Computed values

Compound; System; Method; Remark; Result
polar orthorhombic (Pca21) ZrO2 with Mg on 3.12% of the cation sites and compensating vacancies on 1.56% of the O sites; (111) film at -2% biaxial strain, one quasi-random Zr31MgO63 cell; r2SCAN+rVV10; -; "effective coordination number of Mg 5.5; average length of bonds to Mg 2.086 Å; effective coordination number of Zr 6.7; average length of bonds to Zr 2.130 Å; effective coordination number of O 3.4; average length of bonds to O 2.128 Å"
Mg-doped polar orthorhombic HfO2 (Pca2₁) with Mg on 3.12% of cation sites and charge-compensating vacancies on 1.56% of O sites; (001) film at -3% biaxial strain, one quasi-random Hf31MgO63 cell; r2SCAN+rVV10; -; "effective coordination number of Mg 5.6; average length of bonds to Mg 2.076 Å; effective coordination number of Hf 6.7; average length of bonds to Hf 2.104 Å; effective coordination number of O 3.4; average length of bonds to O 2.101 Å"
MgO:Be (rock salt, 2 Be_Mg in 16 f.u.); one quasi-random cell, (001) film clamped to the lattice of TiN, space group P1; r2SCAN+rVV10; not checked against measurements; "effective coordination number of Mg 5.8; maximum displacement d_max of Mg from its ideal site 0.14 Å; maximum displacement d_max of O from its ideal site 0.21 Å"
TiO2 (anatase, 8 f.u.) with Ti partially replaced by 1 Mg and 1 W; lowest arrangement found, stress-free, space group P-42m; r2SCAN+rVV10; not checked against measurements; "effective coordination number of Mg 6; maximum displacement d_max of Mg from its ideal site 0.00 Å; mean W–X distance (X = bonded atom) 1.905 Å; shortest W–ligand distance 1.875 Å; effective coordination number of W 5.8; maximum displacement d_max of W from its ideal site 0.00 Å"
Mg:Hf0.5Zr0.5O2 in the antipolar Pbca phase, 3.12 cation% Mg, with compensating V_O on 1.56% of O sites; clamped to the polar phase's (001) plane at -3% biaxial strain, in its own lowest orientation, one quasi-random Zr16Hf15MgO63 cell; r2SCAN+rVV10; -; "effective coordination number of Mg 5.9; average length of bonds to Mg 2.120 Å; effective coordination number of Hf 6.7; average length of bonds to Hf 2.120 Å; effective coordination number of Zr 6.8; average length of bonds to Zr 2.140 Å"
t-phase ZrO2 (space group P42/nmc) with 3.12 cation% Mg and 3.12 cation% Mo; stress-free, one quasi-random Zr30MgMoO64 cell; r2SCAN+rVV10; -; "effective coordination number of Mg 5.8; average length of bonds to Mg 2.137 Å; effective coordination number of Zr 6.6; average length of bonds to Zr 2.151 Å; effective coordination number of Mo 4.0; average length of bonds to Mo 1.800 Å"
MgO:Be (rock salt, 2 Be_Mg in 16 f.u.); one quasi-random cell, (001) film clamped to the lattice of VN, space group P1; r2SCAN+rVV10; not checked against measurements; "effective coordination number of Mg 5.9; maximum displacement d_max of Mg from its ideal site 0.11 Å; maximum displacement d_max of O from its ideal site 0.18 Å"
monoclinic Hf0.5Zr0.5O2 (P21/c) alloyed with Mg and W at 3.12% and 3.12% of the metal sites, respectively; stress-free, one quasi-random Hf15Zr15MgWO64 cell; r2SCAN+rVV10; -; "effective coordination number of Mg 6.1; average length of bonds to Mg 2.139 Å; effective coordination number of Hf 6.7; average length of bonds to Hf 2.126 Å; effective coordination number of Zr 6.7; average length of bonds to Zr 2.136 Å"